[rev-vdW-DF2] N2O on the (0001) surface of ruthenium precovered with 5.9 CH3 species per nm², 1.02 nm² surface supercell (remark: this method missed its lab check on clean surfaces; an adsorbed state may be short-lived): weakening of adsorption relative to the clean surface (positive if weaker) = 0.12 eV
[r²SCAN+rVV10] amorphous SiO2 surface carrying 4.1 × 10¹⁴ OH/cm², band of the symmetric C-H stretch of CH2 bonded to two C (2 modes per cell) at the reacting site after the step O-H* + SiMe3(NC4H8) → O-SiMe2(NC4H8)* + CH4, 1.5 nm² supercell (remark: not checked against measurements; one small patch, and a learned potential made the glass; the product may have lower forms): absolute IR intensity A per cell (E-field perpendicular to the surface) = 4.4 km/mol
[RPBE//r²SCAN+rVV10] restructured pre-fluorinated w-ZnO(10-10) carrying F, after O-to-F exchange of 4.5 O nm⁻² at 2 F per O removed, removal of one surface atom as ZnF2(g), surface unit cell of 1.34 nm² (remark: not checked against measurements; a rebuilt layer, which a real surface needn't reach; an upper bound): energy cost of removal at the easiest site found, with any ligands abstracted from the surface = 1.70 eV
[HISS] N dangling bond (backed by two Si) near the interface of Si3N4 on the polar faces of GaN, 2.4 Å into the amorphous Si3N4 from interface 2, the N face, (000-1), of GaN against Si3N4, total charge 0, reaction: N• + H2 → N-H + H (remark: one path at one site in one model; not checked against measurements): reaction energy referenced to isolated reactants, with the products fully separated = 0.23 eV
[r²SCAN] amorphous Ga-Zn oxide (Ga:Zn = 5:1), O atom (bonded to 3 Ga; 3.70 Å from the defect) at an O vacancy (charge 0; the missing O was bonded to 3 Ga; nearest metals Ga at 1.2 Å, Ga at 1.7 Å, Ga at 2.6 Å, Ga at 3.1 Å and Ga at 3.1 Å) (remark: not checked against measurements; a learned potential made the glass; includes a lasting rearrangement of the glass; with the core hole its sign may differ): O 1s binding energy shift without final-state effects, relative to the O average in the defect-free film = -0.26 eV, O 1s binding energy shift in the initial-state approximation, relative to the same atom without the defect = 0.04 eV
[RPBE//r²SCAN+rVV10] S-covered Ir(100) at a coverage of 3.4 S atoms/nm², starting from the clean surface, reaction 1/2 S2(g) → S(surface), surface unit cell of 1.18 nm² (remark: r2SCAN+rVV10 missed its lab check): mean energy of reaction for building up this coverage from zero = -3.03 eV, coverage-averaged reaction energy, 0.9 nm⁻² → this coverage = -3.03 eV
[r²SCAN] rhodium metal (Rh) [Fm-3m], C_i-F_Rh defect pair (F off-center), 108-site supercell, C–F distance 4.62 Å, no shared host neighbors, C coordinated by 6 Rh and F by 3 Rh: displacement of F from the ideal lattice site = 0.50 Å
[transition-state theory with Eckart tunneling on PW6B95-D3(BJ)//ωB97X-D3(BJ)] the gas-phase protolysis RuOF4 + (CH3)2NNH2 → RuO(CH3N(CH3)NH)F3 + HF (remark: the same calculation in ωB97M-V missed its lab check on rates; in ωB97M-V at 300 °C it's limited by collisions, so only an upper bound; overstated, as the saddle lies below the reactants): log10 of the high-pressure-limit rate constant (cm³ molecule⁻¹ s⁻¹) at 100 °C = -9.5, log10 of the high-pressure-limit rate constant (cm³ molecule⁻¹ s⁻¹) at 200 °C = -9.4, log10 of the high-pressure-limit rate constant (cm³ molecule⁻¹ s⁻¹) at 300 °C = -9.4, log10 of the high-pressure-limit rate constant (cm³ molecule⁻¹ s⁻¹) at 400 °C = -9.4
[HSE06 ΔSCF on r²SCAN geometries] non-crystalline Ga-Zn oxide of metal composition Ga:Zn = 1:5, O atom (of a hydroxyl; neighbours Zn at 1.99 Å (which has 4 O), Zn at 1.99 Å (4 O), Zn at 2.03 Å (4 O); H at 0.966 Å; 0.97 Å from the defect) at an O vacancy holding two H (charge +2; as one H on metal and a hydroxyl; the missing O was bonded to 2 Ga and 1 Zn; nearest metals Ga at 1.7 Å, Zn at 2.0 Å, Ga at 2.9 Å, Zn at 3.0 Å and Ga at 3.3 Å) (remark: a learned potential made the glass; without the cell's charged background, about 0.2 eV higher per unit of positive charge): O 1s BE shift vs. mean O BE of the defect-free film = 2.10 eV
[DD-r²SCAN] c-indium(III) oxide, pair made of substitutional Ti on the In site and an O-site vacancy (TiIn–VO), In site with 6 O ligands, mean bond length 2.19 Å, net spin moment 1 μB when the charge is +2 and 0 μB when it is +1, metastable geometry at charge +1 (remark: a lower state was found; one charge is never the lowest (negative U); the pair isn't bound at some charges): transition level ε(2+/1+) measured from the VBM = 3.08 eV, transition level ε(2+/1+) measured down from the CBM = 0.44 eV
[r²SCAN+rVV10] bare (001) surface of monoclinic HfO2, surface O atom (bonded to 2 Hf, and to Si of the adsorbate; 0.1 Å above the adsorbate-free surface's top heavy atom) beside reacted SiMe3(NHSiMe3) (split into C3H10NSi (on Hf) and C3H9Si (on O)), coverage 0.95 × 10¹⁴ cm⁻² (remark: the surface is metastable, as it has a lower form; other products may be lower): min. O-Hf bond distance = 2.08 Å, d_max(O–Hf) = 2.27 Å, O(surface)-Si(adsorbate) bond distance = 1.69 Å
[PBEsol ΔSCF on HSE06 geometries] SiO2 on the (0001) and (000-1) surfaces of 4H-SiC, O atom (bonded to 2 Si at 1.64 to 1.66 Å with an angle of 163°; 3.5 Å from the defect's centre; 1.0 Å into the amorphous SiO2 from the interface at the Si face (0001) of 4H-SiC) at an O vacancy with added F (charge +1; 0.9 Å into the amorphous SiO2 from the interface at the Si face (0001) of 4H-SiC) in a stack (remark: atoms' shifts narrowly missed their lab check; one small model of the interface): O 1s chemical shift relative to the same atom in the absence of the defect = 0.42 eV, initial-state part of the defect-induced O 1s BE shift (same atom, with vs. without the defect) = 0.45 eV, final-state component of the O 1s CLS vs. the same atom in the defect-free cell = -0.03 eV
[r²SCAN ΔSCF on r²SCAN+rVV10 geometries] clean TiN(100), surface Ti atom (bonded to 5 N, and to Cl of the adsorbate; 0.1 Å below the adsorbate-free surface's top heavy atom) beside the adsorbed product of the step AlMe2Cl → AlMeCl* + Me*, coverage 0.86 × 10¹⁴ cm⁻² (remark: its lab check passed, but had no case like this; the program warned about the relaxation's electronic state; its calibration, in a metal, may not carry over; the product may have lower forms): EB(Ti 2p3/2) (EF = 0, calibrated to one experimental line) = 454.87 eV
[HSE06 (relaxed in HSE06)] interstitial H in amorphous In-Zn-O with an In/Zn atomic ratio of 1/3, realization no. 6 of the 153-atom cell, electron chemical potential at the CBM, atomic reference ½H2 (remark: a learned potential made the glass; not checked against measurements): formation energy of a hydroxyl with two nearby trapped electrons at the most stable site in charge state -1 = 0.72 eV
[r²SCAN+rVV10//rev-vdW-DF2] reaction Mo(CH3C(CH2)(CH3)N)((CH3)3CN)(N(CH3)2)2* → Mo((CH3)3CN)(N(CH3)2)2* + CH3C(CH2)(CH3)N* on Mo/Si-terminated tetragonal MoSi2(110) (remark: the same calculation in rev-vdW-DF2 missed its lab check; the barrier may be too low, as DFT didn't follow the whole path): barrier height from the adsorbed reactant to the transition state = 0.59 eV
[rev-vdW-DF2] bare Pt(111), ordered monolayer of the phosphonic acid C12H24F3O3P (R-PO(OH)2 → RPO3H* + ½ H2, R = 12,12,12-trifluorododecyl), 3.75 molecules per nm², 1 per cell: number of gauche defects in the tails = 0 per cell, average number of bonds to the surface = 2 per molecule, bond length ⟨r(O_mol–Pt_surf)⟩ = 2.17 Å
[r²SCAN+rVV10] Cu(100) (clean surface), P atom (bonded to 3 H, and to Cu of the surface) of intact adsorbed PH3, coverage 0.99 × 10¹⁴ cm⁻²: bond distance R(P–H) = 1.41 Å, P–Cu bond length to the surface = 2.22 Å, height relative to the topmost heavy atom of the surface before adsorption = 2.3 Å
[HSE06] Zn_Hf near the a-HfO2/a-In3GaZn2O8 interface, within a-In3GaZn2O8, 0.1 Å beyond interface 1, first shell of 6 O (remark: one site in one model; the glass itself may hold the carrier; involves a charge at which the stack's own anions bond to each other; this method missed its lab check): (0/-2) charge transition level above the VBM of amorphous In3GaZn2O8 = 1.44 eV, separation between the amorphous In3GaZn2O8 conduction-band edge and the 0/-2 trap level, EC − Et = 0.82 eV, (0/-2) charge transition level above the VBM of amorphous HfO2 = 1.85 eV, separation between the amorphous HfO2 conduction-band edge and the 0/-2 trap level, EC − Et = 3.70 eV
[RPBE on rescaled r²SCAN geometries] Pd2Al3 [P-3m1], isolated [2-1-10] nanowire with a diameter of 0.49 nm, made, 5 atoms per unit cell, composition Al3Pd2, T = 300 K, transport along the wire axis (remark: not checked against measurements; partly reconstructed from the ideal cut): ballistic conductance = 3.00 G₀, area-normalized ballistic conductance = 1.20 ×10¹⁵ S/m², Sharvin conductance per unit area relative to the bulk value = 2.20, bulk-normalized conductivity (CRTA, same τ as bulk) = 2.35
[binary-encounter-Bethe (BEB) theory on G0W0 levels//ωB97X-D3(BJ)] gaseous LaCp2, name: bis(cyclopentadienyl)lanthanum (remark: not checked against measurements): total electron-impact ionization cross section at the peak = 33.1 Å², electron energy at the peak of the ionisation cross section = 64 eV
[BEEF-vdW on rev-vdW-DF2 geometries] clean MgO(100) surface, ordered monolayer of the thiol C10H5F17S (R-SH → RS* + H*, R = 1H,1H,2H,2H-perfluorodecyl, H* on a surface anion), areal density 3.79 nm⁻², 2-molecule supercell (remark: not checked against measurements; protons moved, so the layer isn't quite the equation's product): grafting energy per molecule from the vapour onto the ungrafted surface (favourable when negative) = -1.29 eV
[HSE06 ΔSCF] SiO2/Si(001) stack (structure 3), Si atom (bonded to 1 H at 1.47 Å and 3 Si at 2.32 to 2.33 Å; bonded to the added H; 2.1 Å into the Si from the interface) at a Si vacancy with added 3 H (charge -1; 3.3 Å into the Si from the interface) in a stack (remark: atoms' shifts narrowly missed their lab check; one small model of the interface; the frozen core made Si's shifts 12% too large in test molecules): Si 2p chemical shift relative to the same atom in the absence of the defect = -0.42 eV
[r²SCAN-D4//rev-vdW-DF2] solid Mn(C11H21Si2)2 (C11H21Si2 has SMILES C[Si](C)(C)c1cc[c-]([Si](C)(C)C)c1), molecular crystal, space group P21/c, Z = 4 in the primitive cell (remark: the same calculation in rev-vdW-DF2 missed its lab check on differences between like compounds): electronic energy change on sublimation (no vibrational terms) = 127.8 kJ/mol, molar enthalpy of sublimation at T = 298 K, taken as the electronic sublimation energy minus 2RT = 122.8 kJ/mol, DFT-D4 dispersion term in the electronic sublimation energy = 97.6 kJ/mol
[PBE0-D3(BJ)/SMD//B3LYP-D4] the aqueous cleavage of the Hf-N bond of Hf(OH)3-NHHf(OH)3 (a cluster model of the oxidised surface of a nitride of Hf) by OH⁻, 3 further explicit waters, etchant at 1 mol/L, hydrolysis (remark: this method missed its lab check; includes the metal's uptake of water; the metal may hold too few waters; forms with a further bridge, which can be much lower, were left out): G_rel of the reactant complex (RC) at 25 °C, with the infinitely separated reactants set to zero = -173.1 kJ/mol, Gibbs free energy of activation for Hf–N bond cleavage at 25 °C relative to the separated reactants = -120.6 kJ/mol, relative Gibbs energy of the post-reaction complex (25 °C, separated reactants as zero) = -204.2 kJ/mol